Calculated properties

When the model B (001) Si/SiO₂ interface with B migrating across site 1 on the Si³⁺–O–Si⁴⁺ path (θ(Si–O–Si) = 123°, total charge +1) is calculated with r²SCAN (VASP, relaxed, arrangements: 3), the formation energy relative to the equally charged host, with the atom's chemical potential taken in crystalline Si is 2.07 eV and the site energy difference (final site minus initial site) is -0.862 eV.
We ran PET-MAD (a learned potential, unrelaxed) on interstitial C in an amorphous Ti₀.₅₀(Si,Ge)0.50 contact film on Si₀.₅Ge₀.₅ (site 1, 1 Ti and 2 Ge neighbors, sample 22) and found that its dopant segregation energy referenced to the bulk is 1.14 eV.
When Ru (101̄2) GB with C_i (site 2) + O_Ru (tight site) is calculated with PET-MAD (a learned potential), the grain boundary segregation energy per defect is -0.991 eV, the boundary energy γ is -1.11 J/m^2 and the excess free volume is 0.864 angstrom.
When a-Ti₀.₅₀(Si,Ge)0.50/Si₀.₅Ge₀.₅ contact sample 2 with Se incorporated on Ge site 2 (layer 1, neighbouring atoms: 3 Ti, 2 Ge, 1 Si) is calculated with r²SCAN (VASP, relaxed), the dopant segregation energy referenced to the bulk is -2.50 eV, the n-SBH change is 0.0276 eV and the dopant-induced volume change ΔV is 3.62 Å3.
We ran BEEF-vdW (Quantum ESPRESSO) on O2 on Cu(111) at -4% strain, bare and found that its O₂ dissociation activation energy Ea is 0.00 eV, its energy of dissociative adsorption of O₂ is -2.77 eV and its surface work function (WF) before interaction with the incident O₂ is 5.13 eV.
When the silicon diffusion step around site 7 (Si–O–Si = 131° and 134°) of (001)Si/SiO₂ interface model A, following CH₂–Si(IV)–O with CH₂ on one O site is calculated with PET-MAD (a learned potential), the energy of formation relative to the atom in the silicon crystal is 4.74 eV and the site energy difference (final site minus initial site) is -1.20 eV.
When B_i in the a-Ti₀.₅₀Si₀.₅₀ layer of a contact to Si (site 3, coordination 1 Ti + 3 Si, sample 1) is calculated with HSE06+SOC, the dopant segregation energy referenced to the bulk is -0.963 eV and the n-SBH change is -0.0328 eV.
We ran PET-MAD (a learned potential, unrelaxed) on Ga substituting for Si in plane 1 (site 1, 4 Si neighbors) at the a-Zr₀.₅₀Si₀.₅₀/Si interface, sample 3 and found that its dopant segregation energy referenced to the bulk is -0.066 eV.